At the transition-state theory on optB88-vdW//r²SCAN+rVV10 level, the reaction AlCl3 → AlCl2* + Cl* at a full inhibitor layer of aniline (bound by aniline → C6H6N* + ½ H2; 1.9 per nm²), less one molecule per cell, on bare Ru(0001) (1.57 nm² cell, gas at 10 Pa) (remark: not checked against measurements; with estimated vibrations) shows a log10(k/s⁻¹) from the adsorbed state at 250 °C of 12.1. At the transition-state theory on optB88-vdW//r²SCAN+rVV10 level, the reaction O-[C4H12NSi]* + HfCp2Cl2 → O-Hf(C5H5)2Cl* + [C4H12NSi]Cl (HfCp2Cl2 = dichlorobis(cyclopentadienyl)hafnium) at a full inhibitor layer of bis(dimethylamino)dimethylsilane (bound by SiMe2(NMe2)2 + H* → SiC4H12N* + C2H7N; 1.7 per nm²) on OH-terminated amorphous HfO2 (6.7 OH nm⁻²) (10 Pa gas pressure, 1.19 nm² cell) (remark: not checked against measurements; from a constrained structure, not a true saddle; one patch of a glass that a learned potential made; with estimated vibrations) shows a log10(k/s⁻¹) from the adsorbed state at 250 °C of -21.6. At the transition-state theory on rev-vdW-DF2//r²SCAN+rVV10 level, the reaction O-H* + MoO2Cl2 → O-MoO2Cl* + HCl at a full inhibitor layer of CF3C2H4SH (bound by CF3C2H4SH + OH* → C3H4SF3* + H2O; 2.7 per nm²) on OH-terminated amorphous Al2O3 (7.2 OH nm⁻²) (10 Pa gas pressure, 1.11 nm² cell) (remark: not checked against measurements; an unconfirmed saddle; one patch of a glass that a learned potential made; the slab has a lower form; with estimated vibrations) shows a log10(k/s⁻¹) from the adsorbed state at 400 °C of 3.0. At the transition-state theory on rev-vdW-DF2//r²SCAN+rVV10 level, the reaction HfCp(NMe2)3 → Hf(NMe2)3* + C5H5* (HfCp(NMe2)3 = (cyclopentadienyl)tris(dimethylamido)hafnium) on bare W(110) (1.13 nm² cell, gas at 10 Pa) (remark: this method missed its lab check on sticking probabilities; a higher saddle may lie on the way; crowded by its periodic images; the adsorbed molecule has a nearly broken bond; the saddle may be that of another motion; with estimated vibrations) shows a log10(k/s⁻¹) from the adsorbed state at 250 °C of -1.7. At the transition-state theory on rev-vdW-DF2//r²SCAN+rVV10 level, the reaction C-H* + RuO4 → C-(RuO4·H)* at a full inhibitor layer of butyl(dimethylamino)dimethylsilane (bound by SiMe2(nBu)(NMe2) + H* → SiC6H15* + C2H7N; 0.7 per nm²) on SiOCH, modeled as methylated amorphous SiO2 with 2.8 Si-CH3 and 1.4 OH per nm² (10 Pa gas pressure, 1.45 nm² cell) (remark: not checked against measurements; one patch of a glass that a learned potential made; the slab may have a lower form; with estimated vibrations) shows a log10(k/s⁻¹) from the adsorbed state at 250 °C of 0.9. At the transition-state theory on optB88-vdW//r²SCAN+rVV10 level, the reaction N-[C2H6ClSi]* + Ru(EtCp)2 → N-Ru(EtCp)* + [C2H6ClSi]EtCp (Ru(EtCp)2 = bis(ethylcyclopentadienyl)ruthenium) at a full inhibitor layer of dichlorodimethylsilane (bound by SiMe2Cl2 + H* → SiC2H6Cl* + HCl; 2.6 per nm²) on amorphous Si3N4 with 4.3 NH2 and 4.3 NH per nm² (1.16 nm² cell, gas at 10 Pa) (remark: not checked against measurements; from a constrained structure, not a true saddle; its edge-sharing tetrahedra may be unusually reactive; one patch of a glass that a learned potential made; the slab has a lower form; with estimated vibrations) shows a log10(k/s⁻¹) from the adsorbed state at 250 °C of -46.4.